Simulation summary

We ran optB88-vdW//rev-vdW-DF2 on the reaction SiI* → I* + Si* on Si-terminated tetragonal WSi2(112) (remark: not checked against measurements) and found that its reaction energy (each species adsorbed separately) is -0.46 eV.